Q: What does r²SCAN give for monoclinic Ta₂Mo₂C₃ (C2/m)?
A: The volume is 12 Å³ per atom.

Task: estimate the r²SCAN result for monoclinic CuPdF₄ (C2/m).
Answer: volume 13 Å³ per atom

Task: estimate the r²SCAN result for tetragonal Tl₂CuBr₄ (P4/mmm).
Answer: theoretical least direct gap 1.01 eV

Task: estimate the Boltzmann equation in r²SCAN result for double perovskite La₂MgGeO₆.
Answer: share of the lattice thermal conductivity that is tunnelling between modes at 300 K by the Boltzmann equation in r2SCAN 12.93 %, ratio of the best direction's lattice thermal conductivity to the worst's at 300 K by the Boltzmann equation in r2SCAN 1.40, lattice thermal conductivity in its worst direction at 300 K by the Boltzmann equation in r2SCAN 2.63 W/(m K), mean width of the phonons, as a share of their frequency, at 300 K by the Boltzmann equation in r2SCAN 2.95 % and mean lattice thermal conductivity in r2SCAN at 300 K 2.98 W/(m K)

Q: What does r²SCAN+rVV10 give for a (0001) slab of trigonal Bi₂Se (P3̄m1)?
A: The surface energy is 0.3 J/m².

Task: estimate the r²SCAN result for monoclinic Cu₂CdSiTe₂Se₂ (C2).
Answer: energy of formation -0.3 eV per atom

Q: What does strained cells' levels (r²SCAN, without spin-orbit coupling) give for Li2PtO2 (Immm)?
A: The holes' deformation potential is 2.1 eV.

Q: What does r²SCAN give for orthorhombic cesium tribromide (Pnma)?
A: The density-of-states mass of the electrons is 12.63 mₑ, the density-of-states mass of the holes is 6.76 mₑ, the electrons' least distance to the next band, among the states near their edge is 0.00 eV, the electron mass in the lightest direction is 8.13 mₑ, the electron mass in the heaviest direction is 40.56 mₑ and the distance from the electrons' edge to the other spin's is 0.00 eV.

Task: estimate the r²SCAN result for Ce3Al (P63/mmc).
Answer: shear modulus 23 GPa and Young's modulus 57 GPa

Q: What does r²SCAN give for a (112) slab of triclinic Lu₄Hf₃O₁₂ (P1̄)?
A: The surface energy is 1.0 J/m².

Q: What does r²SCAN give for samarium aluminate perovskite?
A: The highest vibration at Γ, without the longitudinal shift is 760 cm⁻¹, the scattering efficiency of the strongest Raman line between 120 and 400 cm⁻¹ is 79.5 10⁻⁹ per cm and steradian, the share of the strongest Raman line between 120 and 400 cm⁻¹ in the spectrum's area is 28 % and the scattering efficiency of all the Raman lines between 120 and 400 cm⁻¹, longitudinal ones aside is 218.0 10⁻⁹ per cm and steradian.

Task: estimate the r²SCAN+rVV10, with independent particles result for La2Rh3Bi2 (I213).
Answer: film's extinction coefficient k at 365 nm 2.37 and film's refractive index n at 365 nm 2.87

Q: What does r²SCAN give for orthorhombic Ba₂Al₃Si (Pmm2)?
A: The energy of formation is -0.4 eV per atom.

Q: What does HSEsol give for rhombohedral MgCoF₆ (R3̄)?
A: The energy of formation is -2.5 eV per atom.

Task: estimate the r²SCAN+DMFT at 600 K result for tetragonal CrTi₄N₅ (I4/m) (double counting: following, bands: r2scan, kelvin: 600) (remark: with mostly assumed scattering).
Answer: paramagnet's electronic thermal conductivity at 600 K by DMFT 21.3 W/(m K)

Task: estimate the r²SCAN result for columbite-type zinc metavanadate.
Answer: lattice thermal conductivity in its best direction at 300 K by the Boltzmann equation in r2SCAN 4.37 W/(m K)